Relaxed structures from a DFT study of Ir(EtCp)(cod) adsorbed on Ir(211) precovered with 1.1 (EtCp) per nm²

They can include metastable forms and reference structures, such as a clean host or a free molecule. Learned potentials proposed many of the starting structures, and made any amorphous part.

A slab (C29H39Ir121), relaxed in rev-vdW-DF2 with the first 60 atoms held:
189
Lattice="13.643 0 0 -2.7286 13.3674 0 0 0 30" pbc="T T F"
Ir 6.822 0 6
Ir -0.273 1.337 6
Ir 6.276 2.674 6
Ir -0.819 4.01 6
Ir 5.73 5.347 6
Ir -1.364 6.684 6
Ir 5.184 8.02 6
Ir -1.91 9.357 6
Ir 4.639 10.694 6
Ir -2.456 12.031 6
Ir 2.183 0.446 6.788
Ir 8.732 1.782 6.788
Ir 1.637 3.119 6.788
Ir 8.186 4.456 6.788
Ir 1.091 5.792 6.788
Ir 7.64 7.129 6.788
Ir 0.546 8.466 6.788
Ir 7.094 9.803 6.788
Ir 0 11.14 6.788
Ir 6.549 12.476 6.788
Ir 11.187 0.891 7.575
Ir 4.093 2.228 7.575
Ir 10.642 3.565 7.575
Ir 3.547 4.901 7.575
Ir 10.096 6.238 7.575
Ir 3.002 7.575 7.575
Ir 9.55 8.912 7.575
Ir 2.456 10.248 7.575
Ir 9.004 11.585 7.575
Ir 1.91 12.922 7.575
Ir 0 0 8.363
Ir 6.549 1.337 8.363
Ir -0.546 2.674 8.363
Ir 6.003 4.01 8.363
Ir -1.091 5.347 8.363
Ir 5.457 6.684 8.363
Ir -1.637 8.02 8.363
Ir 4.912 9.357 8.363
Ir -2.183 10.694 8.363
Ir 4.366 12.031 8.363
Ir 9.004 0.446 9.151
Ir 1.91 1.782 9.151
Ir 8.459 3.119 9.151
Ir 1.364 4.456 9.151
Ir 7.913 5.792 9.151
Ir 0.819 7.129 9.151
Ir 7.367 8.466 9.151
Ir 0.273 9.803 9.151
Ir 6.822 11.14 9.151
Ir -0.273 12.476 9.151
Ir 4.366 0.891 9.938
Ir 10.914 2.228 9.938
Ir 3.82 3.565 9.938
Ir 10.369 4.901 9.938
Ir 3.274 6.238 9.938
Ir 9.823 7.575 9.938
Ir 2.729 8.912 9.938
Ir 9.277 10.248 9.938
Ir 2.183 11.585 9.938
Ir 8.732 12.922 9.938
Ir 13.345 1.338 10.722
Ir 6.251 2.668 10.719
Ir 12.805 4.009 10.72
Ir 5.704 5.347 10.73
Ir 12.257 6.674 10.726
Ir 5.164 8.017 10.725
Ir 11.705 9.354 10.725
Ir 4.615 10.685 10.724
Ir 11.16 12.022 10.722
Ir 4.067 13.364 10.717
Ir 8.698 1.776 11.449
Ir -0.029 11.133 11.446
Ir 2.145 0.447 11.457
Ir 1.607 3.124 11.479
Ir 8.158 4.46 11.45
Ir 1.065 5.777 11.479
Ir 7.615 7.135 11.474
Ir 0.521 8.452 11.451
Ir 7.066 9.787 11.48
Ir 6.516 12.461 11.457
Ir 11.193 0.877 12.258
Ir 4.096 2.252 12.282
Ir 10.646 3.572 12.251
Ir 3.548 4.903 12.286
Ir 10.102 6.265 12.283
Ir 3.016 7.555 12.287
Ir 9.548 8.915 12.285
Ir 2.461 10.241 12.256
Ir 9.01 11.578 12.302
Ir 1.907 12.933 12.252
Ir 6.538 1.34 13.147
Ir 13.09 2.672 13.143
Ir 6.001 4.008 13.128
Ir 12.545 5.35 13.143
Ir 5.457 6.678 13.133
Ir 12.001 8.031 13.129
Ir 4.904 9.352 13.142
Ir -2.182 10.691 13.139
Ir 4.347 12.034 13.141
Ir 10.909 13.357 13.135
Ir 8.968 0.45 13.777
Ir 1.886 1.739 13.765
Ir 8.428 3.104 13.773
Ir 7.893 5.749 13.758
Ir 0.78 7.165 13.762
Ir 0.246 9.81 13.775
Ir 6.77 11.174 13.763
Ir -0.3 12.461 13.779
Ir 1.315 4.436 13.89
Ir 7.309 8.442 13.89
Ir 4.276 0.827 14.497
Ir 10.811 2.226 14.484
Ir 10.276 4.842 14.494
Ir 2.619 8.939 14.502
Ir 2.082 11.568 14.498
Ir 8.638 12.947 14.523
Ir 3.749 3.512 14.558
Ir 3.172 6.262 14.567
Ir 9.74 7.514 14.566
Ir 9.17 10.255 14.554
C 1.495 4.445 16.066
C 7.466 8.462 16.064
H 6.635 4.306 16.23
H -1.032 7.884 16.209
H 11.594 0.398 16.399
C 2.617 3.498 16.378
H 0.493 4.202 16.436
C 2.068 5.795 16.37
C 8.569 7.495 16.378
H 6.459 8.25 16.448
C 8.069 9.803 16.352
H -2.507 13.166 16.515
C 9.472 9.649 16.639
H 2.43 2.487 16.745
C 3.822 4.231 16.686
C 3.472 5.67 16.663
H 8.364 6.485 16.74
H 1.444 6.624 16.705
C 9.788 8.205 16.686
H 7.461 10.644 16.689
H 8.919 2.004 16.982
H 10.905 3.833 17.016
H 4.06 6.417 17.198
C -1.355 8.234 17.203
H -1.354 9.335 17.172
H 10.087 10.385 17.157
H 5.095 2.631 17.315
C 6.297 4.439 17.271
C 11.925 0.037 17.43
C 4.974 3.71 17.506
H 6.197 5.52 17.455
H 10.906 6.577 17.477
C 10.905 7.677 17.543
C 10.693 13.121 17.523
H 0.779 1.636 17.837
H 7.197 12.645 17.755
C 9.403 2.391 17.879
C 10.449 3.383 17.901
H 7.08 4.053 17.94
H -1.032 5.261 17.861
H -0.61 7.917 17.948
H 10.866 12.094 17.881
C 8.174 12.784 18.238
C 0.462 0.773 18.445
H 4.688 3.812 18.573
H 10.656 7.933 18.594
H -0.119 3.974 18.669
Ir 11.153 1.43 18.827
C -0.689 4.897 18.841
H 1.383 0.352 18.895
H 8.665 10.789 18.981
C 9.033 2.1 19.241
C 10.777 3.65 19.267
H -0.007 5.652 19.256
C 8.457 11.805 19.366
C 13.16 1.3 19.509
H 8.253 1.415 19.563
C 11.779 4.642 19.783
H 10.569 11.948 19.913
H -0.149 2.239 19.968
H 11.25 5.594 19.977
H 7.532 11.725 19.962
C 9.896 2.855 20.086
C 12.32 0.469 20.332
C 9.591 12.31 20.268
H 12.148 4.3 20.765
H 9.899 2.84 21.174
H 12.07 0.876 21.319
H 9.471 11.902 21.283

A slab (C29H39Ir121), relaxed in rev-vdW-DF2 with the first 60 atoms held:
189
Lattice="13.643 0 0 -2.7286 13.3674 0 0 0 30" pbc="T T F"
Ir 6.822 0 6
Ir -0.273 1.337 6
Ir 6.276 2.674 6
Ir -0.819 4.01 6
Ir 5.73 5.347 6
Ir -1.364 6.684 6
Ir 5.184 8.02 6
Ir -1.91 9.357 6
Ir 4.639 10.694 6
Ir -2.456 12.031 6
Ir 2.183 0.446 6.788
Ir 8.732 1.782 6.788
Ir 1.637 3.119 6.788
Ir 8.186 4.456 6.788
Ir 1.091 5.792 6.788
Ir 7.64 7.129 6.788
Ir 0.546 8.466 6.788
Ir 7.094 9.803 6.788
Ir 0 11.139 6.788
Ir 6.549 12.476 6.788
Ir 11.187 0.891 7.575
Ir 4.093 2.228 7.575
Ir 10.642 3.565 7.575
Ir 3.547 4.901 7.575
Ir 10.096 6.238 7.575
Ir 3.002 7.575 7.575
Ir 9.55 8.912 7.575
Ir 2.456 10.248 7.575
Ir 9.004 11.585 7.575
Ir 1.91 12.922 7.575
Ir 0 0 8.363
Ir 6.549 1.337 8.363
Ir -0.546 2.674 8.363
Ir 6.003 4.01 8.363
Ir -1.091 5.347 8.363
Ir 5.457 6.684 8.363
Ir -1.637 8.02 8.363
Ir 4.912 9.357 8.363
Ir -2.183 10.694 8.363
Ir 4.366 12.031 8.363
Ir 9.004 0.446 9.151
Ir 1.91 1.782 9.151
Ir 8.459 3.119 9.151
Ir 1.364 4.456 9.151
Ir 7.913 5.792 9.151
Ir 0.819 7.129 9.151
Ir 7.367 8.466 9.151
Ir 0.273 9.803 9.151
Ir 6.822 11.139 9.151
Ir -0.273 12.476 9.151
Ir 4.366 0.891 9.938
Ir 10.914 2.228 9.938
Ir 3.82 3.565 9.938
Ir 10.369 4.901 9.938
Ir 3.274 6.238 9.938
Ir 9.823 7.575 9.938
Ir 2.729 8.912 9.938
Ir 9.277 10.248 9.938
Ir 2.183 11.585 9.938
Ir 8.732 12.922 9.938
Ir 13.344 1.33 10.721
Ir 6.253 2.67 10.711
Ir 12.799 4.019 10.706
Ir 5.702 5.342 10.716
Ir 12.26 6.679 10.701
Ir 5.156 8.016 10.721
Ir 11.711 9.355 10.727
Ir 4.612 10.686 10.719
Ir 11.169 12.019 10.717
Ir 4.075 13.364 10.713
Ir 7.609 7.121 11.448
Ir 2.147 0.429 11.49
Ir 8.706 1.77 11.468
Ir 1.602 3.101 11.477
Ir 8.149 4.444 11.455
Ir 1.065 5.801 11.475
Ir 0.526 8.461 11.472
Ir 7.068 9.799 11.452
Ir -0.034 11.138 11.483
Ir 6.524 12.472 11.466
Ir 11.192 0.891 12.274
Ir 4.094 2.191 12.297
Ir 10.65 3.555 12.266
Ir 3.55 4.911 12.277
Ir 10.105 6.231 12.269
Ir 3.002 7.588 12.272
Ir 9.559 8.902 12.264
Ir 2.463 10.265 12.316
Ir 9.01 11.606 12.267
Ir 1.885 12.922 12.284
Ir 13.626 0.029 13.14
Ir 6.563 1.344 13.084
Ir 13.076 2.691 13.125
Ir 5.985 4.016 13.128
Ir -1.091 5.348 13.106
Ir 5.453 6.682 13.125
Ir -1.629 8.005 13.099
Ir 4.916 9.352 13.126
Ir 4.382 12.043 13.095
Ir 11.453 10.664 13.275
Ir 9.028 0.445 13.8
Ir 1.887 1.77 13.847
Ir 8.424 3.116 13.768
Ir 1.354 4.449 13.756
Ir 7.867 5.777 13.767
Ir 7.317 8.45 13.774
Ir 0.287 9.797 13.759
Ir 6.771 11.133 13.785
Ir 0.77 7.109 13.934
Ir -0.355 12.487 13.873
Ir 3.728 3.555 14.494
Ir 10.237 4.901 14.488
Ir 9.722 7.518 14.493
Ir 2.668 8.913 14.544
Ir 9.108 10.177 14.488
Ir 10.822 2.284 14.601
Ir 3.221 6.195 14.551
Ir 2.165 11.629 14.569
Ir 8.729 12.842 14.589
Ir 4.374 0.957 14.677
C -1.942 10.683 15.448
Ir 13.227 1.38 15.483
H 0.732 3.815 15.709
H -1.271 9.842 15.7
C -1.367 12.048 15.72
H 7.172 0.833 15.949
H 12.431 4.958 15.959
C 1.038 7.158 16.12
C 10.341 10.582 16.089
C 6.188 0.409 16.151
H 6.717 3.42 16.206
C 9.907 12.005 16.271
C 3.223 12.326 16.277
C -2.503 12.876 16.33
C 0.022 3.319 16.41
C 2.178 6.221 16.416
C 1.619 8.516 16.379
H -0.515 11.992 16.407
H 4.034 11.647 16.549
H 0.056 6.93 16.554
C 3.392 6.97 16.647
H 9.85 7.698 16.595
C 3.035 8.404 16.629
C 1.824 12.177 16.636
C 3.998 0.197 16.724
C 5.084 1.153 16.696
C 10.806 2.475 16.729
H 0.996 9.345 16.717
C 12.604 4.302 16.835
H 2.011 5.223 16.828
H 11.597 8.118 16.783
H 11.101 0.421 16.942
H 1.694 2.135 17.035
H 9.748 2.27 16.979
H 5.499 7.034 16.994
C 11.698 1.33 17.085
H 4.336 3.134 17.068
H 10.48 4.579 17.104
H 4.794 5.422 17.076
H 3.648 9.156 17.131
H 9.199 12.112 17.102
H 3.025 0.422 17.161
C 0.621 2.296 17.189
C 10.6 8.259 17.224
C 6.505 3.186 17.262
C 11.238 3.798 17.326
C 10.206 9.723 17.347
H 1.435 11.368 17.258
C 5.161 2.477 17.415
C 4.621 6.471 17.356
H -2.243 13.112 17.374
H 7.327 2.563 17.648
H -0.592 4.953 17.614
H 9.167 9.798 17.713
H 6.514 4.133 17.822
H 10.843 10.196 18.124
H 10.576 7.746 18.199
H 11.242 3.694 18.429
C 12.348 1.265 18.475
H 4.964 2.279 18.486
C 0.071 1.967 18.563
H 12.478 0.201 18.73
C 4.498 6.597 18.882
H 0.787 1.339 19.115
H -0.006 2.91 19.136
H 11.643 1.664 19.227
H 4.349 7.644 19.189
H 3.643 6.013 19.257
H 5.408 6.227 19.377

A slab (C14H18Ir120), relaxed in rev-vdW-DF2 with the first 60 atoms held:
152
Lattice="13.643 0 0 -2.7286 13.3674 0 0 0 30" pbc="T T F"
Ir 6.822 0 6
Ir -0.273 1.337 6
Ir 6.276 2.674 6
Ir -0.819 4.01 6
Ir 5.73 5.347 6
Ir -1.364 6.684 6
Ir 5.184 8.02 6
Ir -1.91 9.357 6
Ir 4.639 10.694 6
Ir -2.456 12.031 6
Ir 2.183 0.446 6.788
Ir 8.732 1.782 6.788
Ir 1.637 3.119 6.788
Ir 8.186 4.456 6.788
Ir 1.091 5.792 6.788
Ir 7.64 7.129 6.788
Ir 0.546 8.466 6.788
Ir 7.094 9.803 6.788
Ir 0 11.139 6.788
Ir 6.549 12.476 6.788
Ir 11.187 0.891 7.575
Ir 4.093 2.228 7.575
Ir 10.642 3.565 7.575
Ir 3.547 4.901 7.575
Ir 10.096 6.238 7.575
Ir 3.002 7.575 7.575
Ir 9.55 8.912 7.575
Ir 2.456 10.248 7.575
Ir 9.004 11.585 7.575
Ir 1.91 12.922 7.575
Ir 0 0 8.363
Ir 6.549 1.337 8.363
Ir -0.546 2.674 8.363
Ir 6.003 4.01 8.363
Ir -1.091 5.347 8.363
Ir 5.457 6.684 8.363
Ir -1.637 8.02 8.363
Ir 4.912 9.357 8.363
Ir -2.183 10.694 8.363
Ir 4.366 12.031 8.363
Ir 9.004 0.446 9.151
Ir 1.91 1.782 9.151
Ir 8.459 3.119 9.151
Ir 1.364 4.456 9.151
Ir 7.913 5.792 9.151
Ir 0.819 7.129 9.151
Ir 7.367 8.466 9.151
Ir 0.273 9.803 9.151
Ir 6.822 11.139 9.151
Ir -0.273 12.476 9.151
Ir 4.366 0.891 9.938
Ir 10.914 2.228 9.938
Ir 3.82 3.565 9.938
Ir 10.369 4.901 9.938
Ir 3.274 6.238 9.938
Ir 9.823 7.575 9.938
Ir 2.729 8.912 9.938
Ir 9.277 10.248 9.938
Ir 2.183 11.585 9.938
Ir 8.732 12.922 9.938
Ir 13.346 1.331 10.717
Ir 6.243 2.673 10.721
Ir 12.801 4.011 10.723
Ir 5.701 5.344 10.722
Ir 12.26 6.68 10.722
Ir 5.155 8.016 10.729
Ir 11.712 9.349 10.724
Ir 4.612 10.683 10.721
Ir 11.163 12.027 10.719
Ir 4.065 13.36 10.72
Ir 2.157 0.438 11.451
Ir 8.693 1.776 11.458
Ir 1.61 3.118 11.457
Ir 8.146 4.45 11.456
Ir 1.062 5.798 11.477
Ir 7.607 7.123 11.453
Ir 0.522 8.454 11.48
Ir 7.063 9.795 11.453
Ir -0.023 11.128 11.457
Ir 6.513 12.467 11.454
Ir 11.188 0.894 12.254
Ir 4.098 2.198 12.298
Ir 10.646 3.565 12.258
Ir 3.552 4.917 12.285
Ir 10.099 6.241 12.261
Ir 2.998 7.585 12.284
Ir 9.555 8.915 12.262
Ir 2.461 10.251 12.318
Ir 9.004 11.587 12.258
Ir 1.914 12.918 12.275
Ir 13.625 0.006 13.148
Ir 6.558 1.343 13.099
Ir 13.078 2.668 13.134
Ir 6.001 4.017 13.144
Ir 12.535 5.346 13.144
Ir 5.462 6.69 13.136
Ir 11.991 8.018 13.138
Ir 4.919 9.358 13.143
Ir 11.446 10.699 13.143
Ir 4.372 12.027 13.11
Ir 8.994 0.441 13.781
Ir 1.879 1.771 13.773
Ir 8.446 3.119 13.784
Ir 1.324 4.415 13.759
Ir 7.895 5.79 13.786
Ir 7.352 8.465 13.783
Ir 0.221 9.827 13.761
Ir 6.805 11.138 13.783
Ir -0.34 12.483 13.752
Ir 0.753 7.103 13.897
Ir 10.813 2.207 14.503
Ir 3.709 3.547 14.492
Ir 10.267 4.884 14.505
Ir 9.721 7.556 14.507
Ir 9.18 10.232 14.504
Ir 8.632 12.903 14.504
Ir 4.328 0.934 14.647
Ir 3.187 6.187 14.552
Ir 2.621 8.905 14.55
Ir 2.094 11.61 14.556
H 6.958 0.746 16.144
C 0.943 7.117 16.081
C 5.958 0.334 16.27
H 6.475 3.362 16.318
C 2.076 6.179 16.389
C 1.513 8.473 16.358
C 2.964 12.254 16.38
H -0.053 6.88 16.473
C 3.719 0.15 16.64
C 2.921 8.362 16.644
C 1.533 12.127 16.589
C 4.819 1.089 16.727
C 3.281 6.928 16.663
H 0.874 9.295 16.678
H 3.735 11.562 16.725
H 1.893 5.171 16.767
H 2.703 0.375 16.965
H 4.056 3.07 17.068
H 4.676 5.385 17.125
H 5.377 6.999 17.067
H 1.046 11.315 17.129
H 3.518 9.109 17.172
C 4.866 2.412 17.45
C 6.219 3.114 17.361
C 4.492 6.432 17.402
H 7.021 2.483 17.771
H 6.211 4.049 17.937
H 4.616 2.212 18.51
C 4.326 6.554 18.925
H 4.166 7.6 19.228
H 3.465 5.966 19.276
H 5.225 6.189 19.442
